Within r²SCAN+rVV10 with HSE06 band edges, Pmc21 AlGaN2(010) [wurtzite (10-10)] on C2/m As2Te3(100) is found to have a valence band lineup (AlGaN2 measured from As2Te3) of -1.46 eV and a conduction band lineup (AlGaN2 measured from As2Te3) of 2.26 eV.
cubic CdSe(110) on a MgO(100) substrate was studied in r²SCAN+rVV10, where its ideal work of separation equals 0.35 J m⁻², its shortest film–substrate distance equals 2.42 Å and its interface dipole Δ equals 0.95 eV.
K0.5Na0.5TaO3/KTaO3 on KTaO3(001) was studied in a dielectric-dependent hybrid + spin-orbit coupling, where its valence band lineup (K0.5Na0.5TaO3 measured from KTaO3) equals 0.028 eV, its calculated Eg(K0.5Na0.5TaO3) equals 3.856 eV and its calculated Eg(KTaO3) equals 3.775 eV.
Within r²SCAN with HSE06 band edges, Li on O-terminated diamond(001) (remark: this method failed its lab check) is found to have an electron barrier height of 4.79 eV and a hole barrier height of 0.51 eV.
Within r²SCAN with hybrid band edges, the Al0.8Zn0.2O1.4/GaN heterojunction (remark: a learned potential made the glass) is found to have a ΔEv (barrier for holes) of 1.344 eV.
Within r²SCAN+rVV10, I-42d SiO2(001), distorted by relaxation, on I4/mmm WSi2(001) (remark: this method missed its lab check) is found to have a film material's bulk static relative permittivity normal to the interface of 4.02 and an electronic contribution to the film material's bulk dielectric constant along the normal of 2.21.
Within r²SCAN+rVV10 with HSE06 band edges, a RuAl(111)/SrCu2O2(100) Schottky contact (remark: this method failed a lab check: a barrier's change between two metals on one substrate) is found to have an electron barrier height of 1.44 eV and a hole barrier height of 1.65 eV.
Within r²SCAN+rVV10, Cmce Ga(111) on R3m GeTe(11-20) (remark: this method failed a lab check: work of separation) is found to have an ideal work of separation of 0.94 J m⁻².
Ge in place of Si at the interface of C54-TiSi2(010) on Si(001) (1.35×10¹⁴ per cm²) was studied in DFT-r2SCAN (remark: an idealized interface; this method failed its lab check), where its Schottky barrier height for electrons, φBn equals 0.27 eV and its p-type Schottky barrier height equals 0.51 eV.
Within r²SCAN+rVV10, Si(110) on a HfO2(010) [Pbca] substrate is found to have an ideal work of separation of 2.03 J m⁻², a shortest film–substrate distance of 1.70 Å and an interface dipole Δ of 1.16 eV.
Within r²SCAN+rVV10 with HSE06 band edges, a Ti(0001)/MgS(100) Schottky contact (remark: this method failed a lab check: a barrier's change between two metals on one substrate) is found to have an electron barrier height of 0.11 eV and a hole barrier height of 3.72 eV.
the Si0.7Ta0.3O2.15/InP heterojunction was studied in DFT-r2SCAN (remark: a learned potential made the glass; this method failed its lab check), where its dielectric layer mass density equals 3.648 g/cc and its insulator ε∞ equals 2.543.
Pm-3m VRh3(111) on P63/mmc WS2(0001) was studied in r²SCAN+rVV10 with HSE06 band edges (remark: this method failed a lab check: a barrier's change between two metals on one substrate), where its electron barrier height equals 0.56 eV and its hole barrier height equals 0.94 eV.
Within DFT-HSE06, the cubic CuI(110)/ZnSnAs2(110) heterojunction (remark: not checked against measurements) is found to have a valence band lineup (CuI measured from ZnSnAs2) of -0.25 eV and a conduction band lineup (CuI measured from ZnSnAs2) of 1.63 eV.
the SiO2/SiGe heterojunction was studied in r²SCAN with hybrid band edges (remark: a learned potential made the glass; this method failed its lab check), where its ΔEc (barrier for electrons) equals 3.876 eV and its ΔEv (barrier for holes) equals 5.073 eV.
Within r²SCAN+rVV10, MnPt(101) on a rhombohedral MoS2(0001) substrate is found to have a shortest film–substrate distance of 2.43 Å and an interface dipole Δ of 0.09 eV.
Within DFT-HSE06, HfN(111)/GaN(0001) contact with Zn_Ga at the interface (at a coverage of 2.85 × 10¹⁴ atoms cm⁻²) (remark: another sort of site lies lower; the reference site may not be converged; a lone dopant may differ; an idealized interface; the same calculation in r2SCAN failed its lab check on Si and Ge) is found to have a segregation energy from bulk GaN of -1.47 eV.
Within r²SCAN+rVV10 with dielectric-dependent hybrid r²SCAN band edges, F-43m GaSb(110) on F-43m CdSe(110) (remark: this method missed its lab check) is found to have a conduction band lineup (GaSb measured from CdSe) of 0.45 eV.
P43212 Cu2S(100) on R-3m NaInSe2(01-12) was studied in r²SCAN+rVV10 with HSE06 band edges, where its valence band lineup (Cu2S measured from NaInSe2) equals 0.99 eV and its conduction band lineup (Cu2S measured from NaInSe2) equals 0.53 eV.
Within r²SCAN+rVV10, a bilayer with GeH on top of HfS2 (remark: unreliable, as it has next to no gap) is found to have an interlayer binding energy of 8.93 meV/Å^2, a van der Waals gap of 2.576 Å and an interface dipole Δ of -0.091 eV.
Within DFT-r2SCAN, crystalline TiZrN2 on a HfO2 substrate (remark: a learned potential made the glass) is found to have a Φm,vac (separated metal slab) of 2.461 eV and a work of adhesion Wad for rigid separation of 2.073 J m⁻².
Cu(111) in contact with LaPO4(001) was studied in r²SCAN+rVV10 (remark: this method failed a lab check: a work of adhesion's change between two substrates), where its ideal work of separation equals 0.70 J m⁻², its min(W_sep, 2γ_metal) equals 0.70 J m⁻² and its contact angle equals 129 degrees.
Within r²SCAN+rVV10 with HSE06 band edges, a TiSi2(001) [Cmcm]/hexagonal CuAlO2(10-10) Schottky contact (remark: this method failed a lab check: a barrier's change between two metals on one substrate) is found to have an electron barrier height of 0.98 eV and a hole barrier height of 2.52 eV.
P-4m2 InGaAs2(112) [zincblende (110)] on I-42d CdSnAs2(110), fit 3 was studied in r²SCAN+rVV10, where its work of separation W_sep equals 1.39 J m⁻², its shortest cross-interface distance d_min equals 2.45 Å and its interface dipole Δ equals 0.01 eV.